| compound | space group | system | functional | mean density of states in a window of roughly ±0.4 eV centred on E_F [states/eV per atom] |
|---|---|---|---|---|
| CaNiRuGe2 | I-4m2 | Cu replacing Ru, 1 in 5 | optB88-vdW | 0.491 |
| La3P2S | P-3m1 | neutral antisite P on the S sublattice, 54-atom cell | r2SCAN+D4+SOC | 0.282 |